formula	symmetry	case	method	bulk modulus K [GPa]
Al2GaSe3	C2/m	-	PET-OMAD-S+D3(BJ) (machine-learned potential)	33
Mo5Ti3	Im-3m, #229	-	DFT-r2SCAN	204
Sn2Pb3MgS6	P3m1, #156	-	DFT-r2SCAN	61
Al2CuTi	P4/mmm, #123	-	DFT-r2SCAN	130
In4PAs2Sb	I-4	-	PET-OMAD-S (machine-learned potential)	53
PtSc6Te2	P-62m, #189	-	DFT-PBEsol	83
Ga3CuAs2Se2	P-4m2, #115	-	MACE-MPA-0 (machine-learned potential)	60
Pt5V3	P4/mmm, #123	-	PET-OMat-S (machine-learned potential)	220
Mo5W4Al	P4/mmm, #123	-	PET-OMAD-S (machine-learned potential)	249
YbRbS2	P63/mmc, #194	-	DFT-HSE06	48
Al3Rh2Ru	P4/mmm, #123	-	PET-OMat-S (machine-learned potential)	191
KTlBr2	R-3m	on the lattice of KTlI2	DFT-HSE06	5